Calculated properties

- rhombohedral Ba₂PCl (space group R3̄m): r2SCAN calculated density 3.98 g/cm^3, formation energy with respect to competing phases -53 meV per atom, E_coh per atom 4.16 eV per atom [experiment: density = 4.01 g/cm³ (anti-α-NaFeO2 type)]
- hexagonal CoRuGa intermetallic (space group P6₃/mmc), (112̄0)-oriented surface: r2SCAN electron work function 4.7 eV
- orthorhombic GaTeCl(010) surface (space group Pnnm): r²SCAN+rVV10 γ_surf 0.1 J/m^2
- tetragonal CuGa₂AsTe₂ (space group I4̄m2): HSE06 bulk modulus calculated with the HSE06 hybrid functional 58.4 GPa, HSE06 shear modulus G 32 GPa, Young's modulus E from the HSE06 hybrid functional 81 GPa
- triclinic Mn₂₃FeO₃₂ (manganese iron oxide) (space group P1̄): r²SCAN+U volume per atom 11 Å³ per atom
- monoclinic Fe₈Co₂Cu intermetallic (space group C2/m), (201)-oriented surface: r2SCAN electron work function 4.1 eV
- wurtzite CdTe (space group P6₃mc): r2SCAN calculated density 5.65 g/cm^3, formation energy with respect to competing phases -331 meV per atom, E_coh per atom 2.24 eV per atom [experiment: density = 5.9 g/cm³ (wurtzite, 300 K); CdTe (F-43m): cohesive energy = 99 kcal/mol]
- tetragonal B₅H₉ (space group I4mm): r2SCAN calculated density 0.74 g/cm^3, formation energy with respect to competing phases 31 meV per atom, E_coh per atom 3.76 eV per atom [experiment: density = 0.76 g/cm³ (tetragonal, single crystal)]
- tetragonal Li₂SrSnSe₄ (lithium strontium tin selenide) (space group I4̄2m): r2SCAN net magnetization 0.0 μB per atom
- cubic Nb₃Rh intermetallic (space group Pm3̄n): r2SCAN energy release (−ΔE) on reactive uptake of H₂ 0.79 eV per molecule, first-step H₂ uptake by mass 0.26 %
- orthorhombic MnV₂O₅ (manganese vanadium oxide) (space group Cmcm): HSE06 largest site-resolved magnetic moment 4.03 μB, saturation magnetization 0.00 T, energy of the lowest non-ferromagnetic order relative to the ferromagnetic state -19 meV per magnetic atom
- monoclinic Zr₄Zn₂O (zirconium zinc oxide) (space group C2/m), (203̄)-oriented surface: r2SCAN electron work function 3.6 eV
- tetragonal CeRh₂B₂C (space group I4/mmm): r2SCAN net magnetization 0.0 μB per atom
- tetragonal Ca₂Sb (calcium antimonide) (space group I4/mmm): r²SCAN+rVV10 elastic shear modulus 30.3 GPa, elastic modulus (E) 72 GPa
- cubic ZrW₇ intermetallic (space group Im3̄m): r2SCAN volume per atom 16 Å³ per atom
- tetragonal Ba₂OTe (space group P4/nmm): r2SCAN calculated density 4.68 g/cm^3, formation energy with respect to competing phases 231 meV per atom, E_coh per atom 4.55 eV per atom